{"compound": "Ti2CN", "space_group": "R-3m, #166", "method": "r2SCAN", "Ti-site Vzz [×10²¹ V/m²]": 0.10, "Ti quadrupolar asymmetry parameter ηQ": 0.00, "absolute value of eQV_zz/h at the titanium nucleus [MHz]": 0.591, "highest ν_NQR(Ti) [MHz]": 0.127, "C-site Vzz [×10²¹ V/m²]": -0.01, "N-site Vzz [×10²¹ V/m²]": -0.18}
{"compound": "Y2W2Si2C", "space_group": "C2/m, #12", "method": "r2SCAN", "C-site Vzz [×10²¹ V/m²]": -3.34, "C quadrupolar asymmetry parameter ηQ": 0.50}
{"compound": "Sc4BiS2", "space_group": "Cmcm", "method": "r2SCAN", "Bi-site Vzz [×10²¹ V/m²]": -26.5, "Bi quadrupolar asymmetry parameter ηQ": 0.54, "absolute value of eQV_zz/h at the bismuth nucleus [MHz]": 271, "highest ν_NQR(Bi) [MHz]": 44.1, "S-site Vzz [×10²¹ V/m²]": 1.65, "S quadrupolar asymmetry parameter ηQ": 0.90}
{"compound": "Ca2CuZn", "space_group": "Amm2", "method": "r2SCAN", "Cu-site Vzz [×10²¹ V/m²]": -2.85, "Cu quadrupolar asymmetry parameter ηQ": 0.82, "absolute value of eQV_zz/h at the copper nucleus [MHz]": 15.2, "highest ν_NQR(Cu) [MHz]": 8.39, "Zn-site Vzz [×10²¹ V/m²]": 3.60, "Zn quadrupolar asymmetry parameter ηQ": 0.83}